[r2SCAN meta-GGA] orthorhombic Y4GaCSb (space group Cmcm, #63): band centre from the Fermi level (filled shells, C 2p) = -2.49 eV, electrons per atom (filled shells, Sb 5s) = 1.5, band centre from the Fermi level (filled shells, Sb 5s) = -9.91 eV, electrons per atom (filled shells, Sb 5p) = 3.9, band centre from the Fermi level (filled shells, Sb 5p) = -3.14 eV